Computed values

amorphous Si3N4 with surface densities of 4.3 NH2 and 4.3 NH per nm², MoCl5 adsorbed on a full inhibitor layer of 1,2,4-triazole (bound by triazole + NH2* → C2H2N3* + NH3; 3.4 per nm²), 1.16 nm² periodic slab, gas held at 10 Pa
functional: transition-state theory on r²SCAN+rVV10
remark: not checked against measurements; one patch of a glass that a learned potential made; the slab has a lower form; with estimated vibrations
log10 of the equilibrium site occupancy (fraction of sites) by the intact molecule at 400 °C, neglecting reactions: -3.9